First-principles data

r2SCAN predicts that the (011) surface of W2Mn4Si5 (Ibam) has an adsorption energy of the undissociated NH3 molecule with the r²SCAN meta-GGA of -1.46 eV.
r2SCAN gives the (100) surface of SrCu9In2 (P4/mbm) an adsorption energy of the undissociated NH3 molecule with the r²SCAN meta-GGA of -0.77 eV.
r2SCAN gives a (112)-oriented Ba5Ge3O surface (P4/ncc) an adsorption energy of the undissociated NH3 molecule with the r²SCAN meta-GGA of -0.70 eV.
r2SCAN predicts that a (010)-oriented Al3Be2As3Te2 surface (Imm2) has an adsorption energy of the undissociated NH3 molecule with the r²SCAN meta-GGA of -1.47 eV.
r2SCAN predicts that the (01-18) surface of Sc6As5Se (R3m) has an adsorption energy of the undissociated NH3 molecule with the r²SCAN meta-GGA of -1.24 eV.
r2SCAN gives a (201)-oriented UTh3C4 surface (Cmmm) an adsorption energy of the undissociated NH3 molecule with the r²SCAN meta-GGA of -0.60 eV.
r2SCAN predicts that the (001) surface of Th4N5H (P2/m) has an adsorption energy of the undissociated NH3 molecule with the r²SCAN meta-GGA of -0.68 eV.
r2SCAN predicts that a (131)-oriented TiHf5C6 surface (C2/m) has an adsorption energy of the undissociated NH3 molecule with the r²SCAN meta-GGA of -0.94 eV.
r2SCAN predicts that a (10-1)-oriented TaTi5C6 surface (C2/m) has an adsorption energy of the undissociated NH3 molecule with the r²SCAN meta-GGA of -0.89 eV.
r2SCAN predicts that a (110)-oriented Al3FeSi2 surface (Pbcn) has an adsorption energy of the undissociated NH3 molecule with the r²SCAN meta-GGA of -1.11 eV.
r2SCAN gives a (100)-oriented Sn2CoPr surface (P2_1/m) an adsorption energy of the undissociated NH3 molecule with the r²SCAN meta-GGA of -0.89 eV.
r2SCAN predicts that the (010) surface of Hf2NbMo2C4H (C2/m) has an adsorption energy of the undissociated NH3 molecule with the r²SCAN meta-GGA of -1.02 eV.